formula & symmetry & case & theory & largest spin moment on one atom [μB] & energy relative to the parallel start [meV per Ni atom] \\
\hline
ClHNiO & Cm & up-up-down magnetic order & DFT (r2SCAN) & 1.593 & 2.627 \\